Computed values

Task: estimate the HSE12 result for MgCd3SeSTe2 (Pm).
Answer: electron effective mass m* 0.16 m_e

Q: What does HSE06 give for In₂S₂Te (No. 109)?
A: The computed E_gap is 2.5 eV.

Task: estimate the vdW-DF result for bismuth orthotantalate (No. 36).
Answer: computed E_gap 2.6 eV
In experiments on BiTaO4 (phase not stated), the band gap is 2.7 eV.

Task: estimate the LDA result for LaAgZnSb₂ (No. 156).
Answer: V/N 25 Å³ per atom